{"compound": "tetragonal Fe2B", "space_group": "I4/mcm", "system": "dilute In solute", "method": "DFT-r2SCAN", "remark": "it replaces Fe; with a chemical potential of -0.19 eV for the replaced atom", "heat of solution from its element [eV]": 2.49}
{"compound": "TlTmS2", "space_group": "R-3m", "system": "(10-110) surface, outermost layer S, subsurface TlTm, from the bulk band edges", "method": "r²SCAN+rVV10", "remark": "4f levels left out", "ionization potential [eV]": 4.78}
{"compound": "V3Te4", "space_group": "C2/m", "system": "(001) surface, ending in half a plane of V over Te", "method": "DFT-r2SCAN", "work function [eV]": 4.96}
{"compound": "BaPd", "space_group": "Cmcm", "system": "neutral Pd vacancy, palladium-rich environment", "method": "DFT-r2SCAN", "formation energy [eV]": 1.06}